DFT results

Formula & Space group & System & observed & Theory & Result \\
\hline
cubic MoWHfTa & F$\bar{4}$3m & - & - & DFT-r2SCAN & ρ 15.25 g/cm^3; mean NN distance 2.828 angstrom; unit cell dimension a 6.530 angstrom; average distance from the Hf site to its 8 nearest neighbors 2.828 angstrom \\
rhombohedral AlGaN$_2$ & R3m & - & - & DFT-HSE06 & ρ 4.756 g/cm^3; mean NN distance 1.906 angstrom; unit cell dimension a 3.134 angstrom; c lattice constant 30.71 angstrom; average distance from the N site to its 4 nearest neighbors 1.919 angstrom \\
triclinic HfAg$_2$BeTe$_3$Se & P1 & - & - & DFT-r2SCAN & ρ 6.257 g/cm^3; mean NN distance 2.473 angstrom; unit cell dimension a 6.178 angstrom; cell parameter along the b axis 6.198 angstrom; c lattice constant 7.384 angstrom; average distance from the Hf site to its 4 nearest neighbors 2.686 angstrom \\
rhombohedral NbBTe & R$\bar{3}$m & - & - & r2SCAN+D3(BJ) & ρ 7.621 g/cm^3; mean NN distance 2.381 angstrom; unit cell dimension a 3.311 angstrom; c lattice constant 31.85 angstrom; average distance from the Te site to its 3 nearest neighbors 2.800 angstrom \\
monoclinic Cd$_3$ZnIr$_2$Sr$_2$ & Pm & - & - & DFT-r2SCAN & ρ 8.126 g/cm^3; mean NN distance 2.785 angstrom; unit cell dimension a 6.070 angstrom; cell parameter along the b axis 4.538 angstrom; c lattice constant 7.584 angstrom; angle β between the conventional lattice vectors a and c 109.7 deg \\
cubic CdNaCs$_2$F$_6$ & Fm$\bar{3}$m & (001)-plane biaxial strain: +1.2% & - & DFT-r2SCAN & ρ 4.755 g/cm^3; mean NN distance 2.365 angstrom; shortest Cs–neighbor distance in the first coordination shell 3.159 angstrom; maximum distance from Cs to its first-shell neighbors 3.191 angstrom; strain perpendicular to the (001) plane -0.889 % \\
cubic tungsten trisulfide (WS$_3$) & Im$\bar{3}$ & - & - & DFT-r2SCAN & ρ 6.077 g/cm^3; mean NN distance 2.354 angstrom; unit cell dimension a 8.491 angstrom; average distance from the S site to its 2 nearest neighbors 2.354 angstrom \\
tetragonal zinc telluride (ZnTe) & I4/m & - & ZnTe (F-43m): density = 5.636 g/cm³ (300 K) & DFT-r2SCAN & ρ 4.718 g/cm^3; mean NN distance 2.609 angstrom; unit cell dimension a 11.23 angstrom; c lattice constant 4.306 angstrom; average distance from the Te site to its 4 nearest neighbors 2.667 angstrom \\